the reaction H2* → 2 H* on Al/Sc-terminated Al3Sc(111) precovered with 16.4 Al per nm², 1.16 nm² cell by optB88-vdW//rev-vdW-DF2 (remark: the same calculation in rev-vdW-DF2 missed its lab check on clean surfaces' barriers; the surface itself rearranges) => E_TS − E(separately adsorbed products) 1.72 eV
NH2/NH-terminated β-Si3N4(0001) (6.0 NH2 nm⁻², 6.0 NH nm⁻²), band of the antisymmetric N-H stretch of weakly hydrogen-bonded NH2 bonded to Hf and Si (the lower in wavenumber of 2 such; one mode per cell) at the reacting site after the step N-H* + N-Hf(NH2)3* → (N)2Hf(NH2)2* + NH3 (earlier: HfCl4 binds at N-H and loses Cl as HCl, then NH3 replaces the grafted group's Cl with NH2, releasing HCl (three times)), slab model with a cell area of 1.5 nm² by DFT-PBEsol (remark: such values missed their lab check in r2SCAN+rVV10; the product may have lower forms) => wave number (harmonic) 3407 cm-1
normally bonded Si-Si pair near the interface between SiO2 and the (001) face of Si0.75Ge0.25 constrained to the Si in-plane lattice parameter, depth in Si0.75Ge0.25 = 1.5 Å relative to interface 1, first-shell neighbours 1×O, 3×Si by HISS (remark: one site in one model; one charge is only metastable; the same calculation in HSE06 missed its lab check) => E(+2/0) − E_V, with E_V of Si0.75Ge0.25 -0.78 eV
a-In–Ga–Zn–O with cation ratio In:Ga:Zn = 4:1:1, O atom (neighbours Zn at 1.97 Å (which has 4 O), In at 2.10 Å (5 O), In at 2.10 Å (5 O), In at 2.38 Å (4 O); 2.32 Å from the defect) at an O vacancy holding two H (charge 0; as two H on metals; the missing O was bonded to 3 In; nearest metals In at 2.1 Å, In at 2.2 Å, In at 2.2 Å, In at 3.0 Å and In at 3.4 Å) by DFT-r2SCAN (remark: such values missed their lab check; a learned potential made the glass) => oxygen-17 quadrupolar coupling C_Q 3.23 MHz, asymmetry η_Q of the quadrupole coupling tensor 0.62
Ti5Si3 (P63/mcm), F trapped at a vacancy of Ti, the lowest of the inequivalent Ti sites, F next to 5 Ti by DFT-r2SCAN (remark: not checked against measurements; includes the vacancy's move to another kind of site; a site further from the vacancy may bind it more) => binding energy E_b between the vacancy and the F interstitial (zero-point vibrations omitted, positive if binding is favourable) -0.09 eV, ZPE-corrected binding energy of interstitial fluorine to the vacancy (positive for attraction) -0.10 eV
hydroxylated α-Al2O3(0001), with 15.3 bridging OH per nm², reaction O-AlMeCl* + N2O → O-AlCl(OMe)* + N2 (oxidant's insertion; following O-H* + AlMe2Cl → O-AlMeCl* + CH4; the grafted Al is bonded to one O and two OH of the surface), computational cell spanning 1.37 nm^2 by r²SCAN+rVV10 (remark: not checked against measurements) => initial-state adsorption energy ΔE_ads (negative if energetically favourable) -0.38 eV, ΔE from infinitely separated reactants to infinitely separated products -3.48 eV, reaction energy from isolated reactants to adsorbed products (before desorption) -3.66 eV, energy cost of releasing the product molecule from the surface into the gas phase 0.18 eV
zircon-type ZrSiO4, defect pair of N replacing O and P replacing Si, charge -1, spin 1/2, about C1 symmetry, nucleus: Si with 4 O at 1.61 to 1.63 Å, 3.68 Å from the atom with the most spin by r²SCAN on HSE06 geometries (remark: this charge is never the stable one) => ∫(ρ↑ − ρ↓) dV over the atom's Voronoi cell 0.005 electrons
3R-molybdenum disulfide, Br replacing S, Wyckoff 3a site, 3-fold coordinated by Mo, mean neighbour distance 2.40 Å by r²SCAN+rVV10 with HSE06 band edges (remark: this method missed its lab check on levels) => E_ZPL (hole capture, initial charge 0) 0.97 eV, relaxation energy for hole capture in charge state 0 0.08 eV, PL FWHM (300 K, hole capture, initial charge 0) 0.15 eV
gas-phase formation of Ti(CH3)F3 and In(CH3)2F from TiF4 and In(CH3)3 via ligand exchange by ωB97M-V//ωB97X-D3(BJ) (remark: not checked against measurements; the saddle lies below the separated products; a lower saddle may exist) => activation enthalpy ΔH‡ at 298 K for the singlet pathway from isolated reactants -0.1 kJ/mol
amorphous ternary oxide containing indium and gallium in a mole ratio of 2 to 1, O atom (bonded to 3 In and 1 Ga; 3.70 Å from the defect) at interstitial H (charge -1; as H on metal; nearest metals In at 1.8 Å, Ga at 2.5 Å, Ga at 2.8 Å, Ga at 2.9 Å and Ga at 3.0 Å) by HSE06 on r²SCAN geometries (remark: such values missed their lab check; a learned potential made the glass; usually not the lowest form at this charge; includes a lasting rearrangement of the glass) => oxygen-17 quadrupolar coupling C_Q 1.34 MHz
rhombohedral lithium niobate (R3c), Cu replacing Nb by DFT-r2SCAN (remark: the spin is unsure) => Cu local moment for q = +2 (PAW sphere) 0.92 μ_B, Cu local moment for q = -2 (PAW sphere) 0.97 μ_B, Cu local moment for q = -3 (PAW sphere) 0.68 μ_B
monoclinic ZrO2(001) hydroxylated to 7.5 bridging OH/nm², reaction O-H* + WF6 → O-WF5* + HF (first ligand exchange), computational cell spanning 1.07 nm^2 by rev-vdW-DF2//r²SCAN+rVV10 (remark: not checked against measurements) => initial-state adsorption energy ΔE_ads (negative if energetically favourable) -1.14 eV, ΔE from infinitely separated reactants to infinitely separated products -1.03 eV, reaction energy from isolated reactants to adsorbed products (before desorption) -1.67 eV, energy cost of releasing the product molecule from the surface into the gas phase 0.64 eV
an extra Cl atom in amorphous Ti37Al27C36, in one cell, at the most stable site, with nearby atoms Al 2.30, Ti 2.41, Ti 2.57, Ti 2.71 Å away by DFT-r2SCAN (remark: a most stable site has a host atom moved to another place, and a lower one may have been missed; a learned potential made the glass) => Bader charge on Cl -0.94 e, approximate partial atomic volume of chlorine 23.9 Å3, largest displacement of any host atom (here C) 2.91 Å
elementary step CH3CH2I* → CH3CHI* + H* on CH2CHCHCH2-covered Mo(110) with 1.8 preadsorbed CH2CHCHCH2 per nm², periodic surface cell of 1.12 square nanometres by RPBE//rev-vdW-DF2 (remark: the layer has a lower arrangement that the search missed; the clean surface's value is doubtful; only an estimate, as no saddle converged; a reactant or product has no intact minimum; further bonds break past the saddle) => transition-state energy relative to that on the clean surface, both referenced to the gas phase 0.10 eV
a-In–Ga–Zn–O with cation ratio In:Ga:Zn = 2:3:1, O atom (bonded to 2 In, 1 Ga and 1 Zn; 2.94 Å from the defect) at interstitial H (charge +1; as a hydroxyl; nearest metals Ga at 2.3 Å, Ga at 2.6 Å, In at 2.6 Å, In at 3.0 Å and Ga at 3.0 Å) by HSE06 on r²SCAN geometries (remark: such values missed their lab check; a learned potential made the glass) => oxygen-17 quadrupolar coupling C_Q -2.38 MHz
gas-phase ion-pair formation e⁻ + TaCl4(hfac) → TaCl3(hfac)⁺ + Cl⁻ + e⁻, hfac: hexafluoroacetylacetonato by ωB97M-V//ωB97X-D3(BJ) (remark: not checked against measurements) => thermochemical onset at 0 K 7.15 eV
hexagonal tantalum nitride (P-6m2), Sc replacing Ta by DFT-r2SCAN => Bader charge on Sc 1.60 e, magnetic moment on the Sc atom 0 μ_B, nearest Sc–N separation 2.27 Å, nearest Sc–Ta separation 2.87 Å
a shorted capacitor of polar (Pca21) ZrO2 (001) between Mo(110) electrodes, 8 cation planes thick, bcc Mo strained to fit the film, abrupt single-domain model, polarization counted from cubic fluorite, with 1 O added for each outermost cation at its top interface, at the top electrode by PBEsol with a finer k-mesh on r²SCAN+rVV10 geometries (remark: the same calculation in r2SCAN+rVV10 missed its lab check; includes any change in the interface's bonding) => n-type Schottky barrier for P away from the electrode relative to P toward it 0.19 eV
a-InGaZnO4 (low density, 5.24 g/cc), In atom (with a share of the trapped electrons; neighbours O at 2.10, 2.17, 2.20, 2.24 and 2.32 Å; nearest metal In at 2.86 Å; 1.98 Å from the defect) at an O vacancy with one H 2.6 Å away (charge -1; as H on metal; the missing O was bonded to 2 In and 2 Zn; the metals nearest to the vacant site are In at 1.6 Å, In at 2.0 Å, Zn at 2.2 Å, Zn at 2.3 Å and Ga at 3.4 Å) by DFT-r2SCAN (remark: a learned potential made the glass; metals trap two of the electrons, and in HSE06 such forms are almost never as stable as charge +1) => sphere-projected s population difference for the same atom (defective minus defect-free) 0.05
Ge(100)-(2×1), with one H on each dimer atom, after adsorbing 3.1 O per nm², reaction O(g) → O(surface), 1.28 nm² cell by RPBE//r²SCAN+rVV10 (remark: r2SCAN+rVV10 missed its lab check on metals; a rebuilt layer, which a real surface needn't reach) => coverage-averaged reaction energy, 0 → this coverage -5.25 eV
cubic ordered InAs0.25P0.75 (P-43m), Pd interstitial, chemically ordered alloy by DFT-HSE06 => nearest-neighbor Pd-P distance (charge state 0) 2.51 Å
a single Pd adatom on bare wurtzite ZnO(10-10) by HSE06//r²SCAN+rVV10 (remark: the same calculation in r2SCAN+rVV10 missed its lab check on barriers) => minimum activation energy for surface diffusion by hopping 0.412 eV, surface migration energy by the hopping mechanism, second easiest direction 0.553 eV
cubic rhodium (Fm-3m), tensile axis ∥ [221], all other σ_ij = 0 by DFT-r2SCAN (remark: past the first instability in r2SCAN) => transverse strain along [1-10] at 8.8% tensile strain -1.0 %, transverse strain along [1-10] at 10% tensile strain -1.2 %, transverse strain along [1-10] at 11.2% tensile strain -1.3 %, transverse strain along [1-10] at 12.5% tensile strain -1.4 %
3C-SiC (F-43m), Cu on Si's site, 3C polytype, charge 0, spin 3/2, about Td symmetry, nucleus: C with 3 Si at 1.86 Å and 1 Cu at 2.01 Å, 2.01 Å from the atom with the most spin, mean of 4 alike by r²SCAN on HSE06 geometries (remark: in a test radical the isotropic part was over 25% off the all-electron value) => isotropic ¹³C hyperfine coupling constant 25.0 MHz, ¹³C anisotropic hyperfine parameter b (A∥ = a + 2b) 11.0 MHz